First-principles data

When an O atom (bonded to 2 Ga and 1 Zn at 1.84 to 1.97 Å) (the higher in coupling of 2 such) in a-GaZnO (Ga:Zn = 1:1) (undefected host, quenched structure no. 3) is calculated with r²SCAN (remark: such values missed their lab check; a learned potential made the glass), the ¹⁷O NMR quadrupolar coupling parameter C_Q is 5.99 MHz and the electric field gradient asymmetry parameter is 0.24. When inward hopping of F at the Mo (111) facet (3 F adatoms per cell (5.8 per nm²), the least tightly bound one going from its lowest-energy adsorbed state to its lowest-energy absorbed state up to 2.15 Å deep, the rest staying on the surface) is calculated with RPBE on rescaled rev-vdW-DF2 geometries (remark: not checked against measurements; metastable, as a structure with another adatom moved lies lower; a lower route may have been missed), the overall ΔE‡ (no ZPE correction) is 5.84 eV. We ran r²SCAN+rVV10//rev-vdW-DF2 on the reaction Al(C2H5)3* → Al(C2H5)2* + C2H5* on Al-terminated γ-TiAl(110) precovered with 7.3 Br per nm² (periodic surface cell of 1.37 square nanometres) (remark: the same calculation in rev-vdW-DF2 missed its lab check on clean surfaces' barriers; the layer has a lower arrangement that the search missed; the saddle has no imaginary mode on a rigid slab; the surface itself rearranges; may include a further rebuilding of the surface; any barrier to entering the layer is left out; the saddle is mainly another motion than the bond's breaking; the slab's lower magnetic state isn't used) and found that its TS energy vs. gas-phase reactant is -0.87 eV. We ran ωB97M-V//r²SCAN+rVV10 on the etch step (*As)(*Br)InBr2 → the surface without it + InBr3(g) (InBr3 leaving; once the site has reacted with 3 Br2) on bare InAs(110) (1.57 nm² cell) (remark: not checked against measurements; a lower path may exist; no saddle was found) and found that its energy barrier is 1.42 eV. When the reaction O-SiCl3* + H2 → O-SiHCl2* + HCl (co-reactant's ligand exchange; following O-H* + SiCl4 → O-SiCl3* + HCl; the grafted Si is bonded to one O of the surface) on (101)-oriented alpha-cristobalite SiO2 with a silanol number of 4.9 OH/nm2 (all single silanols) (computational cell spanning 1.63 nm^2) is calculated with rev-vdW-DF2//r²SCAN+rVV10 (remark: not checked against measurements), the energy change on reactant adsorption (adsorbed minus separated) is -0.07 eV, the E_rxn (non-interacting reactants to non-interacting products) is 0.92 eV, the overall reaction energy at the most favourable site found (isolated reactants → isolated products) is 0.82 eV, the energy of the adsorbed products relative to the separated reactants, prior to desorption is 0.69 eV and the desorption energy of the gaseous byproduct is 0.23 eV. When a free-standing [100] nanowire (d = 0.94 nm) of cubic osmium monosilicide (space group No. 221) (16-atom Os8Si8 repeat unit) is calculated with r²SCAN, the broken-bond fraction of the ideal bulk-truncated structure (bulk bonds ≤ 3.05 Å) is 27 % and the ratio of undercoordinated to total atoms Nuc/N_tot for the ideal bulk truncation is 75 %. We ran HSE06 on a Si–Nb defect pair (SiZr–NbZr) in baddeleyite (zirconia) (charge 0, spin 1/2, about C1 symmetry, nucleus: Zr with 7 O at 2.03 to 2.31 Å, 3.94 Å from the atom with the most spin) (remark: hardly checked against measurements for such a metal; the isotropic part lacks core polarization) and found that its ⁹¹Zr dipolar hyperfine term T (A∥ = a_iso + 2T) is -0.58 MHz. When an O atom (bonded to 1 In and 2 Ga; 1.81 Å from the defect) at interstitial H (charge -1; as a hydroxyl; nearest metals Ga at 2.5 Å, Ga at 2.5 Å, Ga at 2.7 Å, Ga at 2.9 Å and Zn at 2.9 Å) in non-crystalline In–Ga–Zn oxide with [In]:[Ga]:[Zn] = 1:4:1 is calculated with r²SCAN (remark: not checked against measurements; a learned potential made the glass; metals trap two of the electrons, and in HSE06 such forms are almost never as stable as charge +1; includes a lasting rearrangement of the glass; without the cell's charged background, about 0.2 eV higher per unit of positive charge; with the core hole its sign may differ), the initial-state O 1s core-level binding energy shift relative to the O average in the defect-free film is -0.28 eV and the initial-state O 1s core-level binding energy shift relative to the same atom in the defect-free structure is 0.07 eV.